Computed values

## tetragonal SrGeSSe [#123]
MS0 results
mean atomic volume: 26.0 Å^3/atom